Simulation summary

formula	symmetry	system	theory	remark	result
Ir(111), with a quarter layer of O in fcc hollows (2×2)	-	C atom (in CH3AlCl; bonded to 3 H and Al, and to Ir of the surface) of reacted AlMe2Cl (split into CH3AlCl (on Ir and O) and CH3 (on O)), coverage 0.98 per nm²	RPBE ΔSCF on r2SCAN+rVV10 geometries	its lab check passed, but had no case like this; other products may be lower	C 1s binding energy (referenced to the Fermi level, calibrated to one measured line) 283.64 eV
cod adsorbed on Rh(111)	-	cod: 1,5-cyclooctadiene	RPBE//rev-vdW-DF2	the same calculation in rev-vdW-DF2 missed its lab check	adsorption energy ΔE_ads (exothermic negative) 0.06 eV; ΔE_form (ref. CH₄(g) and H₂(g)) 9.35 eV
bare Co(0001)	-	In atom (in CH3In; bonded to C, and to 3 Co of the surface) of reacted InMe3 (split into CH3In (on Co) and 2 × CH3 (on Co)), coverage 1.19 per nm²	RPBE ΔSCF on r2SCAN+rVV10 geometries	not checked against measurements; other products may be lower	core-level In 3d5/2 binding-energy shift (relative to In bonded to 3 C in gaseous InMe3, after adding the adsorbate-free surface's work function) -1.63 eV
borophosphosilicate glass with a 3:2:14 molar ratio of boron to phosphorus to silicon (model composition Si₂₈B₆P₄O₇₅)	-	reaction P=O + HF → P(F)-OH of one molecule with one P=O bond, at one 1.45 Å double bond between the attacked P (bonded to 4 O) and O (bonded to 1 P), selected for its low transition state	r2SCAN on r2SCAN+rVV10 geometries	the same calculation in r2SCAN+rVV10 missed its lab check on reaction energies; the glass is a bond-switching model	product-state energy with the free molecule plus empty glass as the zero of energy (negative = more stable) 0.13 eV
the gas-phase reaction RuO4 + SiH(OSiH3)3 → RuO2(OSi(OSiH3)3)(OH)	-	second reactant: a molecular model of a hydride; surface modeled: silica	ωB97M-V//ωB97X-D3(BJ)	not checked against measurements	298 K reaction enthalpy -399.6 kJ/mol; reaction Gibbs energy ΔrG at 100 °C and 1 bar -344.8 kJ/mol; reaction Gibbs energy ΔrG at 200 °C and 1 bar -329.3 kJ/mol; reaction Gibbs energy ΔrG at 300 °C and 1 bar -313.9 kJ/mol; reaction Gibbs energy ΔrG at 400 °C and 1 bar -298.5 kJ/mol
otherwise clean adatom-reconstructed Si(111)-2×2 surface	-	reaction H* + H* → H2(g) (recombinative desorption) at an adatom and the nearest rest atom (Si-H and Ge-H), 1.54 nm² surface cell	rev-vdW-DF2//r2SCAN+rVV10	not checked against measurements	reaction energy ΔEr to the isolated products 0.94 eV; pre-desorption reaction energy (to adsorbed products) 0.87 eV; desorption energy of the volatile product 0.08 eV
splitting of surface-bound Si₂H₆ into 2 surface-bound SiH₃ fragments on molybdenum(110) with a pre-existing oxygen coverage of 8.0 atoms per nm²	-	surface cell area 1.12 nm²	RPBE//rev-vdW-DF2	the layer rearranges into a higher form than its reference, and a lower one may exist; an adsorbate has partly split; an adsorbed state may be short-lived; it may split as it lands	intrinsic activation energy of the surface step, from the adsorbed reactant 0.52 eV
C-terminated (000-1) surface of 4H-SiC with one hydrogen atom adsorbed on each terminal C	-	surface C atom (bonded to H and 3 Si; level with the surface's top heavy atom; one of 12 alike)	r2SCAN ΔSCF on r2SCAN+rVV10 geometries	-	C 1s core-electron binding energy (CEBE) relative to vacuum after calibration to a single measured line 286.50 eV; carbon 1s core-electron binding energy shift (ΔCEBE) from the same level in the substrate 0.62 eV; initial-state contribution to the C 1s core-level shift relative to the substrate peak 0.22 eV; final-state contribution to the C 1s core-level shift relative to the substrate peak 0.40 eV
wurtzite AlN containing 16.7 at.% gadolinium relative to total cations	-	(0001) film, 0% biaxial strain, one Al₄₀Gd₈N₄₈ SQS	r2SCAN+rVV10	-	mean in-plane Born effective charge of Al (plane normal to c) 2.59 e; mean Z*zz of Al (z ∥ c) 2.71 e; mean in-plane Born effective charge of Gd (plane normal to c) 3.22 e; mean Z*zz of Gd (z ∥ c) 3.42 e; mean in-plane Born effective charge of N (plane normal to c) -2.70 e; mean Z*zz of N (z ∥ c) -2.83 e
bare Cu(111)	-	reaction [C5H7O2]* + Hf(NMe2)4 → NMe2* + [C5H7O2]Hf(NMe2)3* (Hf(NMe2)4 = tetrakis(dimethylamido)hafnium) at a full inhibitor layer of acetylacetone (enol) (bound by Hacac → C5H7O2* + ½ H2; 2.7 per nm²), less one molecule per cell,, 1.48 nm² cell	r2SCAN+rVV10	not checked against measurements; a product has no bond to the surface, and might desorb	ΔEr for forming the adsorbed products from the non-interacting reactants -1.83 eV
wurtzite zinc(II) oxide	#186	Li_Zn-Vac_O complex, most stable configuration of each charge state	r2SCAN	not checked against measurements	relaxation volume at charge -1, Fermi level at the top of the valence band -11.3 Å³; ΔV_rel (q = -1, EF = EC) -13.0 Å³; biaxial strain coefficient of the formation energy ((001) plane, tensile strain positive) in charge state -1, Fermi energy at the valence-band maximum 97 meV/%; minimum ∂E_form/∂ε over orientations, uniaxial tension along [100] with lateral relaxation, charge state -1, Fermi level at Ev 13 meV/%; maximum strain derivative of the defect formation energy over orientations, uniaxial tension along [100], charge state -1, Fermi level at the VBM 50 meV/%
gas-phase dissociation RhCp(CO)2⁺ → Rh(CO)2 + Cp⁺	-	-	ωB97M-V//ωB97X-D3(BJ)	not checked against measurements	dissociation energy at 0 K 4.77 eV
amorphous In-Ga-Zn oxide (In:Ga:Zn = 2:2:1)	-	O atom (bonded to 3 In and 1 Zn at 2.00 to 2.22 Å), defect-free, quenched sample 7	r2SCAN	such values missed their lab check; a learned potential made the glass	¹⁷O C_Q -1.82 MHz; electric field gradient asymmetry parameter 0.29
oxygen vacancy with incorporated fluorine near the interface between amorphous Al₂O₃ and the amorphous InGaZn₄O₇ beneath it	-	0.7 Å into the a-Al₂O₃ from interface 1	r2SCAN	one site in one model; includes a wider rearrangement of the stack; a lower structure may be missing; not checked against measurements	passivation reaction energy at the midgap Fermi level of amorphous InGaZn₄O₇, chemical potential set by F₂ molecules (negative if exothermic) -3.72 eV; reaction energy of passivation by HF with release of 1/2 H₂, Fermi level at midgap of amorphous InGaZn₄O₇ (negative = exothermic) -0.90 eV
splitting of surface-bound HCHO into surface-bound CH₂ and O on the ruthenium (0001) surface already carrying 1.9 ethylcyclopentadienyl ligands per square nanometer	-	surface cell area 1.59 nm²	r2SCAN+rVV10//rev-vdW-DF2	not checked against measurements	surface reaction energy ΔE, each adsorbate in its own cell -1.23 eV
gaseous PtF3	-	name: platinum trifluoride	ωB97M-V without VV10//ωB97X-D3(BJ)	-	molecular dipole moment 2.89 D